Computed values

## monoclinic Ca3In2Ga2 (C2/m, no. 12)
DFT (r2SCAN) results
average atomic basin volume of calcium from Bader analysis: 16.1 Å3
average atomic basin volume of indium from Bader analysis: 42.4 Å3
average atomic basin volume of gallium from Bader analysis: 28.4 Å3

## monoclinic C8H6Cl2CuN2 (C2/m, no. 12)
r2SCAN+rVV10 results
dNN(C–H): 1.08 Å
dNN(C–N): 1.32 Å
dNN(Cu–N): 2.05 Å
dNN(Cu–Cl): 2.25 Å